Calculations on a single Pt atom adsorbed on Cu(100) with r2SCAN+rVV10 (remark: this method missed its lab check on barriers) yield a hopping diffusion barrier in the easiest direction of 1.019 eV and a barrier for exchange with a surface atom of 0.805 eV. With LAK on r2SCAN geometries, we obtain for an O atom (neighbours Ga at 1.91 Å (which has 5 O), Zn at 1.94 Å (4 O), Zn at 2.07 Å (4 O), Zn at 2.22 Å (4 O); 3.93 Å from the defect) at an O vacancy (charge 0; the missing O was bonded to 3 In and 1 Ga; nearest metals Ga at 1.7 Å, In at 2.2 Å, In at 2.5 Å, In at 2.6 Å and Zn at 3.1 Å) in amorphous multicomponent oxide with In, Ga and Zn cations in a mole ratio of 1:3:2 (remark: such values missed their lab check; a learned potential made the glass) a quadrupole coupling C_Q of ¹⁷O of 3.92 MHz and a field-gradient asymmetry η of 0.35.